Simulation summary

Task: estimate the DFT-r2SCAN result for Li2Sc2PaSe6 in C2/m.
Answer: effective density of states at the valence band edge at 300 K 1.3e+21 cm^-3, energy offset ΔE to the next same-spin valence band 1.62 eV and energy separation between the spin-up and spin-down valence-band maxima 1.57 eV

Task: estimate the r2SCAN+rVV10 result for Rb3AcPu2Te6 in #12.
Answer: effective density of states at the valence band edge at 300 K 7.5e+18 cm^-3, energy offset ΔE to the next same-spin valence band 0.26 eV and energy separation between the spin-up and spin-down valence-band maxima 0.75 eV

Task: estimate the r2SCAN+U result for BiMnO3 in C2/c.
Answer: effective density of states at the valence band edge at 300 K 3.6e+19 cm^-3, energy offset ΔE to the next same-spin valence band 0.49 eV and energy separation between the spin-up and spin-down valence-band maxima 1.39 eV

Q: What does r2SCAN+rVV10 give for C4H4CoN2O10V4 in #11?
A: The effective density of states at the valence band edge at 300 K is 3.4e+20 cm^-3, the energy offset ΔE to the next same-spin valence band is 0.00 eV and the energy separation between the spin-up and spin-down valence-band maxima is 0.81 eV.

Task: estimate the DFT-r2SCAN result for Ca2LaCu2GaO7 in #1.
Answer: effective density of states at the valence band edge at 300 K 3.8e+19 cm^-3, energy offset ΔE to the next same-spin valence band 0.35 eV and energy separation between the spin-up and spin-down valence-band maxima 0.00 eV

Task: estimate the r2SCAN+rVV10 result for C4H10Cl2N2NiO2 in #14.
Answer: effective density of states at the valence band edge at 300 K 2.9e+20 cm^-3, energy offset ΔE to the next same-spin valence band 0.00 eV and energy separation between the spin-up and spin-down valence-band maxima 0.05 eV

Q: What does r2SCAN+U give for CuV2(P2O7)2 in #14?
A: The effective density of states at the valence band edge at 300 K is 1.7e+20 cm^-3, the energy offset ΔE to the next same-spin valence band is 0.00 eV and the energy separation between the spin-up and spin-down valence-band maxima is 1.36 eV.

Q: What does r2SCAN+U give for NiCr2PaO8 in #119?
A: The effective density of states at the valence band edge at 300 K is 8.9e+19 cm^-3, the energy offset ΔE to the next same-spin valence band is 0.27 eV and the energy separation between the spin-up and spin-down valence-band maxima is 2.06 eV.